InLiPdZr (F$\bar{4}$3m) by HSE06 → calculated least direct gap 1.44 eV, density 7.74 g/cm³, energy above competing phases -72 meV/atom
NdRhTe (F$\bar{4}$3m) by HSE06 (remark: 4f levels left out) → calculated least direct gap 1.37 eV
BeGeN$_2$ (Pmc2$_1$) by HSE06 → calculated least direct gap 4.83 eV, calculated band gap with spin-orbit coupling 4.83 eV, density 4.99 g/cm³, energy above competing phases -149 meV/atom
bismuth pyrotitanate (P4$_1$) by r2SCANh → calculated least direct gap 3.81 eV, calculated band gap with spin-orbit coupling 3.45 eV, density 7.32 g/cm³, energy above competing phases 33 meV/atom; vs experimental value: Bi2Ti2O7 (Fd-3m): band gap 3.0 eV, band gap 2.9 eV (powder)
Rb$_2$SnTe$_3$ (P$\bar{1}$) by HSE06 → calculated least direct gap 2.11 eV, calculated band gap with spin-orbit coupling 1.76 eV, density 4.04 g/cm³, energy above competing phases -12 meV/atom
Li2GeS3 (P61) by HSE06 → calculated least direct gap 3.13 eV
Al2TeSe4 (I4/m) by HSE06+D3 → calculated least direct gap 2.60 eV, calculated band gap with spin-orbit coupling 2.11 eV, density 4.91 g/cm³, energy above competing phases 13 meV/atom
Br$_3$CdITeZn$_2$ (C222$_1$) by HSE06 → calculated least direct gap 2.72 eV
AsPSn (Pbam) by HSE06 → calculated least direct gap 1.18 eV
Ga$_3$In$_2$NO$_6$ (R3m) by HSE06 → calculated least direct gap 2.37 eV, calculated band gap with spin-orbit coupling 2.36 eV
CsVW2S6 (P-62m) by HSE06 → calculated least direct gap 1.68 eV, calculated band gap with spin-orbit coupling 1.51 eV
Ba4As2Se (I-42d) by HSE06 → calculated least direct gap 1.80 eV
CaCuTeF (P4/nmm) by HSE06 → calculated least direct gap 2.74 eV
SnTe (P213) by HSEsol → calculated least direct gap 1.14 eV, calculated band gap with spin-orbit coupling 0.98 eV, density 6.53 g/cm³, energy above competing phases 40 meV/atom; vs experimental value: SnTe (Fm-3m): band gap 0.18 eV, density 6.445 g/cm³ (single crystal, 300 K); SnTe (phase not stated): band gap 0.3 eV (4.2 K, direct, band order inverted at L)
SSe$_2$Sn$_3$ (Pnma) by r2SCAN+rVV10 → calculated least direct gap 0.96 eV
InS$_3$Zr (P$\bar{3}$1m) by HSE06 → calculated least direct gap 0.90 eV